First-principles data

formula & symmetry & system & theory & remark & result \\
\hline
hexagonal Hf & P6$_3$/mmc, #194 & Si dissolved & r2SCAN & this method missed its lab check & equilibrium activation enthalpy of interstitial diffusion, with its most stable site as the zero of energy 2.40 eV \\
otherwise H-passivated (110) surface of Si & - & band of the scissor of AsH2 bonded to Ge (one mode per cell) at the reacting site after the step AsH3(g) → AsH2* + H* (at two bonded surface atoms (bare Ge and bare Ge)), cell covering 1.3 square nanometres & PBEsol & not checked against measurements; the product may have lower forms; rough, from few k-points & integrated IR absorption intensity per cell, summed over both in-plane polarisations 32 km/mol \\
α-cristobalite SiO2(101) with 4.9 single silanols per nm² & - & etch step (*O)SiF(CH3)2 + HF(g) + NH3(g) → *OH + NH3(g) + SiF2(CH3)2(g) (HF breaking the last Si-O back bond, with NH3 as the proton's relay), 1.63 nm² cell & HSE06-D3(BJ)//r2SCAN+rVV10 & not checked against measurements & energy of reaction for infinitely separated reactants and products 0.07 eV; ΔE (separated reactants → adsorbed products) -1.11 eV; product desorption energy (total for both gas molecules) 1.18 eV \\
clean (001)-oriented monoclinic HfO$_2$ surface & - & F atom (bonded to Xe, and to Hf of the surface) of intact adsorbed XeF2, surface concentration Γ = 0.95 nm⁻² & r2SCAN on r2SCAN+rVV10 geometries & the surface is metastable, as it has a lower form; at best metastable, as a reacted form is lower; less sure, as electrons probably drifted into a level that the hole pulls down & final-state Bader charge of F, including the core-hole charge -0.02 e; extra electrons in the adsorbate's Bader volumes with the core hole relative to the ground state (overestimate of charge transfer) 0.25 \\
rhombohedral BaTiO3 & R3m & vanadium (V, which isn't a vacancy) on Ti's site & DD-RSH-CAM & less sure for a partly filled d or f shell; this method missed its lab check & (+1/0) donor level above the valence band 2.29 eV; (+1/0) donor level below the conduction band 2.90 eV; (0/-1) acceptor level above the valence band 2.72 eV; (0/-1) acceptor level below the conduction band 2.47 eV \\
gaseous BCl2(OH2) & - & name: aquadichloroboron & binary-encounter-Bethe (BEB) theory on G0W0 levels//ωB97X-D3(BJ) & not checked against measurements & ⟨σ$_{ion}$ v⟩ for Maxwellian electrons at kT_e = 2 eV 5e-16 m³/s; ⟨σ$_{ion}$ v⟩ for Maxwellian electrons at kT_e = 3 eV 3.2e-15 m³/s; ⟨σ$_{ion}$ v⟩ for Maxwellian electrons at kT_e = 5 eV 1.8e-14 m³/s; ⟨σ$_{ion}$ v⟩ for Maxwellian electrons at kT_e = 10 eV 8.7e-14 m³/s \\
InGaZnO$_4$ (amorphous, quench rate = 3 K/ps) & - & H on metal at an O vacancy holding one H (charge -1; with two electrons trapped on metals) & LAK on r2SCAN geometries & such values missed their lab check, which had only other elements; a learned potential made the glass; some sites may ionize in a larger cell; some sites include a lasting rearrangement of the glass; most sites are probably less stable than at charge +1 & absolute ²H quadrupole coupling constant C_Q, averaged over 29 sites 0.064 MHz; ²H quadrupole coupling e²qQ/h (C_Q), smallest magnitude among 29 sites 0.031 MHz; ²H C_Q magnitude (max. of 29 sites) 0.104 MHz; variability (1 SD) in the magnitude of the ²H QCC (C_Q) across 29 sites 0.018 MHz; mean magnitude of the nuclear quadrupole coupling constant C_Q of ²H over the 4 sites bonded to 1 Ga 0.088 MHz; mean magnitude of the nuclear quadrupole coupling constant C_Q of ²H over the 5 sites bonded to 1 Ga and 1 Zn 0.079 MHz \\
the gas-phase ligand exchange Ni(dmap)2 + SiH(CH3)3 → NiH(dmap) + Si(CH3)3(OCH(CH2N(CH3)2)(CH3)) & - & dmap: 1-dimethylamino-2-propoxide & ωB97M-V//ωB97X-D3(BJ) & not checked against measurements & activation enthalpy ΔH‡ at 298 K for the singlet pathway from isolated reactants 71.2 kJ/mol \\
bixbyite In$_2$O$_3$ & - & Ti substituting for In adjacent to C substituting for O (Ti$_{\mathrm{In}}$–C$_{\mathrm{O}}$), charge +2, spin 1/2, on the In site with 6 O at a mean 2.19 Å, about C1 symmetry, nucleus: O with 1 C at 1.37 Å and 1 Ti at 2.00 Å, 1.37 Å from the atom with the most spin & HSE06 & - & isotropic hyperfine parameter a for ¹⁷O -20.2 MHz; axial component of the ¹⁷O hyperfine tensor, (A∥ − A$_{iso}$)/2 -30.2 MHz; electric quadrupole interaction constant eQV_zz/h of O-17 -5.59 MHz; η 0.33; spin density integrated over the atom's Voronoi cell 0.178 electrons; s contribution to the site's PAW-sphere spin magnetisation 0.003 electrons \\
a single Ru adatom on Au(111) under 3% of biaxial tension & - & - & r2SCAN+rVV10 & the adatom is metastable, as it's lower once it enters or rearranges the surface & d(ad–Au), shortest, most stable site 2.59 Å; height above the topmost atom of the clean surface at the most stable adsorption site 1.67 Å; Bader charge at the preferred adsorption site 0.46 e; adatom spin moment magnitude (Hirshfeld) at the preferred adsorption site 2.81 Bohr magnetons \\
oxygen-vacancy–fluorine complex near the interface of an amorphous ZrO$_2$ film on amorphous Al$_2$O$_3$ & - & in the amorphous Al$_2$O$_3$, 1.9 Å away from interface 1 & r2SCAN & one site in one model; includes a wider rearrangement of the stack; not checked against measurements & energy released on binding a free F atom, with the defect in charge state +1 both before and after 7.71 eV; E$_b$(F) at E$_F$ = E$_C$ of a-ZrO$_2$ (vs. free F atom, E$_b$ > 0 means bound) 6.17 eV \\
monoclinic (P21/c) Hf0.5Zr0.5O2 with Cr on 12.5% of the cation sites and compensating vacancies on 3.12% of the O sites & - & stress-free, one quasi-random Hf14Zr14Cr4O62 cell & HSE06 on r2SCAN+rVV10 geometries & not checked against measurements & highest occupied energy level vs. that of the polar Pca2_1 polymorph, aligned on the anions 0.15 eV; CBM relative to the polar Pca21 phase's CBM, anion-aligned 0.09 eV \\
alpha-Al2O3 & R-3c & Ge on Al's site next to Zn on Al's site, charge -1, spin 1/2, about C3 symmetry, nucleus: Al with 6 O at 1.83 to 1.99 Å, 2.82 Å from the atom with the most spin, mean of 3 alike & PBEsol on HSE06 geometries & this charge is never the stable one & ²⁷Al C$_Q$ 2.99 MHz; spin density integrated over the atom's Voronoi cell 0.000 electrons \\
RC of the gas-phase OA reaction Rh(acac)(CO) + HF -> RhH(acac)F(CO) & - & singlet; acac: acetylacetonate & r2SCAN-D4//ωB97X-D3(BJ) & not checked against measurements & H − H(separated reactants) at 298 K -66.3 kJ/mol \\
tetragonal HfSiO$_4$ & I4$_1$/amd, #141 & O vacancy adjacent to Y substituting for Hf (V$_{\mathrm{O}}$–Y$_{\mathrm{Hf}}$), charge -1, atom: Y with 7 O at 2.22 to 2.40 Å, part of the defect & r2SCAN & - & Y Bader charge q (ground state) 2.24 e \\
freestanding (112)-oriented tetragonal ZrO$_2$ (P42/nmc) thin film with a thickness of 8 cation layers & - & Miller indices referred to a 3.6 × 3.6 × 5.2 Å cell, NH substituted for O, 3 per 37 Å² surface cell on each side & LDA on r2SCAN+rVV10 geometries & not checked against measurements; the bare film is only metastable & total-energy change per substitution of NH for O on the bare film, with uptake of NH$_3$ and release of H$_2$O (negative when energetically favoured) 0.802 eV \\
wurtzite AlN & P6$_3$mc, #186 & Ca substituting for Al adjacent to Be substituting for Al (Ca$_{\mathrm{Al}}$–Be$_{\mathrm{Al}}$), charge -1, spin 1/2, about C1 symmetry, nucleus: Be with 4 N at 1.79 to 1.82 Å, part of the defect, 1.79 Å from the atom with the most spin & HSE06 & - & p-orbital spin population in the atom's PAW sphere -0.006 electrons \\
amorphous In-Zn oxide (In:Zn = 2:1) & - & O atom (bonded to 2 In and 1 Zn; 3.17 Å from the defect) at interstitial H (charge -1; as H on metal; nearest metals Zn at 1.7 Å, In at 2.1 Å, In at 3.0 Å, Zn at 3.3 Å and In at 3.9 Å) & HSE06 on r2SCAN geometries & such values missed their lab check; a learned potential made the glass; usually not the lowest form at this charge & electric quadrupole coupling constant C_Q of the O-17 nucleus 5.78 MHz \\
a-Ga-Zn-O (cation ratio Ga:Zn = 2:1) & - & Ga atom (bonded to 4 O; 1.90 Å from the defect) at an O vacancy (charge +2; the missing O was bonded to 2 Ga and 1 Zn; nearest metals Ga at 1.9 Å, Ga at 2.1 Å, Zn at 2.5 Å, Ga at 3.4 Å and Ga at 3.5 Å) & r2SCAN & not checked against measurements; a learned potential made the glass; without the cell's charged background, about 0.2 eV higher per unit of positive charge; with the core hole its sign may differ & initial-state Ga 1s core-level binding energy shift relative to the Ga average in the defect-free film 0.43 eV; initial-state ΔBE(Ga 1s) vs. the same atom without the defect 0.61 eV \\
the reaction HCOOH* → CHOH* + O* on Ir(211) precovered with 1.6 (MeCp) per nm² & - & 1.82 nm² cell & rev-vdW-DF2 & this method missed its lab check on clean surfaces' barriers & forward activation barrier from the adsorbed reactant 0.55 eV; reverse activation energy relative to the separately adsorbed products 1.22 eV \\
Si2N2O & Cmc21 & N on O's site, net spin 2 μB at charge +1 and 1 μB at charge 0, in a metastable form at charge 0 & HSE06 & - & (+1/0) donor level above the valence band 0.33 eV; (+1/0) donor level below the conduction band 6.26 eV \\
adsorbate-free Rh(111) surface & - & ordered monolayer of the phosphonic acid C11H25O3P (R-PO(OH)2 → RPO3H* + ½ H2, R = undecyl), molecules packed at 4.6 per nm², 2 to a cell & r2SCAN+rVV10 on rev-vdW-DF2 geometries & not checked against measurements & average reaction energy per adsorbate (uncoated surface and gas as reference, negative = favourable) -2.60 eV; WF of the uncoated surface 5.25 eV \\
NiCl$_2$* → NiCl* + Cl* on H-precovered Al/Ni-terminated NiAl(110) (12.8 H/nm²) & - & 0.94 nm² of surface per periodic cell & rev-vdW-DF2 & this method puts whole depositions too far uphill; the layer rearranges into a higher form than its reference, and a lower one may exist & energy of reaction with all species adsorbed separately -0.16 eV \\
protonolysis reaction Mo(OH)$_2$F$_4$(g) + H$_2$O(g) → Mo(OH)$_3$F$_3$(g) + HF(g) & - & - & r2SCAN-D4//ωB97X-D3(BJ) & the same calculation in ωB97M-V missed its lab check on transition metals' reaction enthalpies & ΔH of reaction at 298 K 21.5 kJ/mol \\